The neutral F interstitial in Ge7S2Se3Te2 [Cm] (42 atoms per supercell) was studied in HSE (remark: doubtful: the cells may differ in a second way, such as a distortion that only some of them made, so their differences needn't come from the stated change), where its computed widest gap in the density of states around EF equals 0.486 eV.

Within HSE, HgZn2Te3 [Cc] is found to have a mean atomic volume of 30.9 Å³/atom.

Within SOGGA, the neutral C interstitial in HfZr12Zn3 [P4/mmm] (32 atoms per supercell) is found to have a mean density of states in a window of roughly ±0.4 eV centred on EF of 1.013 states/eV per atom.

Te replacing Se (site 4 of 4) in W3MoSe8 [P-6m2] (1 of 24 replaced) was studied in r²SCAN (remark: doubtful: it includes the strain energy of another functional's geometry), where its substitution energy equals 0.89 eV.

Within GGA-PBEsol, Co replacing Ni (site 1 of 2) in TiNi3 [C2/m] (1 of 27 replaced) (remark: doubtful: the average over energy may be far from the value at the Fermi level itself, and can even change the other way) is found to have a mean density of states in a window of roughly ±0.4 eV centred on EF of 0.530 states/eV per atom.

Within rVV10, a neutral native Sn interstitial in Pb2CdSn3S6 [P-1] (vs. pure elements, 36 atoms/cell) (remark: doubtful: it includes the strain energy of another functional's geometry) is found to have an energy of formation of 3.91 eV.

A neutral Ni vacancy in WPt2Ni2 [C2/m] (30-atom cell) was studied in BEEF-vdW, where its mean density of states in a window of roughly ±0.4 eV centred on EF equals 0.837 states/eV per atom.

Within SevenNet-0 (machine-learned potential), a neutral missing N atom (next to 1 P) in La3Ni2N3P2 [I4/mmm] (vs. pure elements, 50 atoms/cell) is found to have an energy of formation of 1.67 eV.

Within PBEsol+SOC, Br substituting for Si in C40 CrSi2 [P6222] (1 in 18) (remark: doubtful: the moment doesn't fit the electron count, so bands are partly filled on this k-mesh) is found to have a total spin magnetic moment of the cell of 1.149 Bohr magnetons, a largest local magnetic moment (spin contribution) of 0.301 Bohr magnetons and a largest absolute orbital contribution to an atom's magnetic moment of 0.002 Bohr magnetons.

A neutral native Ca interstitial in Ca6Mg2N [Fm-3m] (vs. pure elements, 36 atoms/cell) was studied in GGA-PBEsol (remark: doubtful), where its energy of formation equals 2.45 eV.

Ga replacing Si (next to 2 Ge and 2 Si) in Sn5Ge3Si4 [Pm] (1 of 8 replaced) was studied in r2SCAN+SOC, where its substitution energy equals -0.33 eV.

Within HSE, the (100) surface of BaNi2Ga2 [I4/mmm] (8.3 Å film) is found to have a workfunction of 3.19 eV.

The neutral H interstitial in PdNb2S6 [C2/m] (vs. pure elements, 27 atoms/cell) was studied in r2SCAN+rVV10, where its energy of formation equals 0.04 eV.

Within GGA-PBEsol, CoPt6Ni5 [Cmmm] (remark: without LO-TO splitting) is found to have a top zone-centre optical mode of 250 cm⁻¹.

Within LDA, MgHf2C [R-3m] is found to have a mean density of states in a window of roughly ±0.2 eV centred on EF of 0.452 states/eV per atom and a ⟨vF⟩ of 3.639 10⁵ m/s.

the (110) La2NSeF surface [C2/m] (11.4 Å thick film) was studied in r²SCAN, where its CBM depth below vacuum equals 2.32 eV.

Hg replacing Al in CrAlF6 [P-31c] (1 of 6 replaced) was studied in LDA, where its total spin magnetic moment of the cell equals 17 Bohr magnetons and its largest local magnetic moment (spin contribution) equals 2.804 Bohr magnetons.

Within r2SCAN+SOC, As replacing Mg (6-fold site) in ordered inverse spinel Mg2TiO4 (1 of 8 replaced) is found to have a total spin magnetic moment of the cell of 1 Bohr magnetons, a largest local magnetic moment (spin contribution) of 0.787 Bohr magnetons and a largest absolute orbital contribution to an atom's magnetic moment of 0.012 Bohr magnetons.

Within r2SCAN+D3(BJ), Ga3Al2N2P3 [I-4m2] is found to have a hole effective mass (harmonic mean over directions) of 0.284 mₑ.

Rb4KF5 [I4/m] was studied in r2SCAN+rVV10, where its computed band gap equals 6.19 eV.

A neutral missing Pt atom (site 2 of 3) in Pt5PdSe12 [C2/m] (36 atoms per supercell) was studied in HSE06+D3(BJ), where its mean density of states in a window of roughly ±0.4 eV centred on EF equals 0.085 states/eV per atom.

A neutral missing Cd atom (site 3 of 3) in Pb4Cd3S5Te2 [P1] (vs. pure elements, 28 atoms/cell) was studied in r²SCAN (remark: doubtful: it includes the strain energy of another functional's geometry), where its energy of formation equals 2.13 eV.

the (100) TiNb3C2N2 surface [I4/mmm] (4.4 Å thick film) was studied in GGA-PBEsol, where its mean density of states in a window of roughly ±0.2 eV centred on EF equals 0.603 states/eV per atom.

In5P2AsSb2 [Imm2] was studied in GGA-PBEsol, where its elastic-constant Debye temperature TD equals 234.2 K.